tetragonal Cd<sub>2</sub>ZnS<sub>3</sub> (space group I-4m2) (+3% uniaxial strain along [100], other dimensions held) was studied in r²SCAN, where its hole effective mass (harmonic mean over directions) equals 0.388 mₑ, its ΔE vs. the undeformed cell equals 5.846 meV per atom and its longitudinal stress in uniaxial tension (+) or compression (−) equals 2.881 GPa.

Within GGA-PBE, Sr3Ti2SnO9 (space group P4/mmm) (-1.6% uniaxial strain along [001]) (remark: doubtful) is found to have a hole effective mass (harmonic mean over directions) of 1.157 mₑ.

Within RPBE, cubic ZrSn<sub>3</sub>C<sub>4</sub> (space group P-43m) (+1.5% uniaxial strain along [001], other dimensions held) (remark: doubtful) is found to have a hole effective mass (harmonic mean over directions) of 0.724 mₑ.

SnGe2SiO8 (space group C2/m) (+1.5% biaxial strain in the (001) plane) was studied in DFT-LDA, where its hole effective mass (harmonic mean over directions) equals 1.372 mₑ, its ΔE vs. the undeformed cell equals 5.289 meV per atom and its direction-averaged in-plane stress σ<sub>ip</sub> (positive for tension) equals 5.983 GPa.

orthorhombic Na<sub>6</sub>Cl<sub>5</sub>I (space group Cmmm) was studied in DFT-LDA (remark: doubtful), where its hole effective mass (harmonic mean over directions) equals 1.260 mₑ.

Within DFT-LDA, tetragonal KAgIn<sub>2</sub>Te<sub>4</sub> (space group I-4) (remark: doubtful) is found to have a hole effective mass (harmonic mean over directions) of 0.216 mₑ.

orthorhombic Bi<sub>2</sub>Ga<sub>2</sub>Al<sub>2</sub>Se<sub>9</sub> (space group Pbam) was studied in GGA-PBE, where its hole effective mass (harmonic mean over directions) equals 1.636 mₑ.

Within r²SCAN, rhombohedral TiGeO<sub>4</sub> (space group R-3m) (on the lattice of SnGeO4) (remark: doubtful) is found to have a hole effective mass (harmonic mean over directions) of 2.083 mₑ.

Within GGA-PBE, monoclinic In<sub>2</sub>GaAl<sub>3</sub>N<sub>6</sub> (space group Cm) (-1.2% biaxial strain in the (001) plane) (remark: doubtful) is found to have a hole effective mass (harmonic mean over directions) of 1.121 mₑ.

monoclinic ZrGeSi<sub>2</sub>O<sub>8</sub> (space group C2/m) (at 2 GPa) was studied in MS2, where its hole effective mass (harmonic mean over directions) equals 1.496 mₑ.

Within GGA-PBEsol, rhombohedral ScAlO<sub>3</sub> (scandium orthoaluminate) (space group R3m) is found to have a hole effective mass (harmonic mean over directions) of 0.878 mₑ, a Hill-averaged shear modulus G<sub>H</sub> of 96.94 GPa, a polycrystalline Young's modulus (Hill) of 251.3 GPa, an elastic stiffness c11 of 321.2 GPa and an elastic stiffness c12 of 154.5 GPa. Experimentally, ScAlO3 (perovskite, Pnma) has a shear modulus of 140 GPa (isotropic aggregate value).

Mg2ZnO3 (space group P-3m1) (+0.8% uniaxial strain along [0001]) was studied in r²SCAN, where its hole effective mass (harmonic mean over directions) equals 1.105 mₑ, its ΔE vs. the undeformed cell equals 0.587 meV per atom and its longitudinal stress in uniaxial tension (+) or compression (−) equals 2.516 GPa.

HfAuAl (space group F-43m) was studied in GGA-PBEsol (remark: doubtful), where its hole effective mass (harmonic mean over directions) equals 0.256 mₑ.

tetragonal Sn<sub>5</sub>ZnO<sub>6</sub> (space group P4mm) was studied in r²SCAN+D3(BJ), where its hole effective mass (harmonic mean over directions) equals 1.235 mₑ.

NaNbO3 (space group R3m) was studied in GGA-PBEsol (remark: doubtful), where its hole effective mass (harmonic mean over directions) equals 1.655 mₑ.

Within GGA-PBEsol, monoclinic YGaAl<sub>2</sub>N<sub>4</sub> (space group C2/m) (+0.5% uniaxial strain along [100]) is found to have a hole effective mass (harmonic mean over directions) of 0.451 mₑ, a ΔE vs. the undeformed cell of 0.301 meV per atom and a longitudinal stress in uniaxial tension (+) or compression (−) of 2.024 GPa.

Within r²SCAN, monoclinic ZrPtS<sub>4</sub> (space group P2/m) (+1.5% biaxial strain in the (100) plane, other dimensions held) is found to have a hole effective mass (harmonic mean over directions) of 0.700 mₑ.

rhombohedral AgLaO<sub>2</sub> (space group R-3m) (on the lattice of KLaO2) was studied in GGA-PBEsol, where its hole effective mass (harmonic mean over directions) equals 0.973 mₑ.

orthorhombic Ge<sub>3</sub>Si<sub>5</sub> (space group Amm2) (-1% biaxial strain in the (100) plane) was studied in GGA-PBE, where its hole effective mass (harmonic mean over directions) equals 0.172 mₑ, its ΔE vs. the undeformed cell equals 2.474 meV per atom and its direction-averaged in-plane stress σ<sub>ip</sub> (positive for tension) equals -1.854 GPa.

monoclinic Ga<sub>3</sub>AlN<sub>4</sub> (space group C2/m) was studied in DFT-LDA (remark: doubtful), where its hole effective mass (harmonic mean over directions) equals 0.770 mₑ.

Within r²SCAN, orthorhombic Ba<sub>2</sub>TiPbO<sub>6</sub> (space group Amm2) (remark: doubtful) is found to have a hole effective mass (harmonic mean over directions) of 0.583 mₑ.

Within GGA-PBE, tetragonal CaZrO<sub>3</sub> (calcium zirconium trioxide) (space group P4mm) (remark: doubtful) is found to have a hole effective mass (harmonic mean over directions) of 1.675 mₑ.

A sheet of Ge2PBr (+2% biaxial strain in its plane) was studied in GGA-PBEsol, where its hole effective mass (harmonic mean over directions) equals 0.282 mₑ, its ΔE vs. the undeformed cell equals 4.356 meV per atom and its average in-plane stress σ<sub>2D</sub> (+ tensile, − compressive) equals 1.666 N/m.

monoclinic SnSiO<sub>4</sub> (space group P2<sub>1</sub>) was studied in SCAN (remark: doubtful), where its hole effective mass (harmonic mean over directions) equals 4.629 mₑ.

orthorhombic SrSi<sub>6</sub>N<sub>8</sub> (space group Imm2) was studied in GGA-PBEsol (remark: doubtful), where its hole effective mass (harmonic mean over directions) equals 1.532 mₑ.

Within GGA-PBEsol, cubic Tl2RbBiI6 (space group Fm-3m) (remark: doubtful) is found to have a hole effective mass (harmonic mean over directions) of 1.389 mₑ.

A two-dimensional structure of SnS<sub>2</sub> (stannic sulfide) (+2% biaxial strain in its plane) was studied in GGA-PBEsol, where its hole effective mass (harmonic mean over directions) equals 0.480 mₑ, its ΔE vs. the undeformed cell equals 7.772 meV per atom and its average in-plane stress σ<sub>2D</sub> (+ tensile, − compressive) equals 1.694 N/m.

Within r²SCAN+D3(BJ), α-lithium aluminium oxide (+1.5% biaxial strain in the (0001) plane) is found to have a hole effective mass (harmonic mean over directions) of 1.756 mₑ.

Within mBJ, tetragonal Ru<sub>2</sub>Ge<sub>3</sub> (space group P-4c2) (-0.75% biaxial strain in the (001) plane) is found to have a hole effective mass (harmonic mean over directions) of 0.247 mₑ.

Within DFT-LDA, rhombohedral Sc<sub>3</sub>Ga<sub>3</sub>WO<sub>12</sub> (space group R3) (remark: doubtful) is found to have a hole effective mass (harmonic mean over directions) of 2.586 mₑ.

Within MS2, trigonal InScN<sub>2</sub> (space group P3m1) is found to have a hole effective mass (harmonic mean over directions) of 0.629 mₑ.

rhombohedral YScInAlO<sub>6</sub> (space group R3) (+3% uniaxial strain along [1-100], other dimensions held) was studied in GGA-PBE (remark: doubtful), where its hole effective mass (harmonic mean over directions) equals 1.744 mₑ.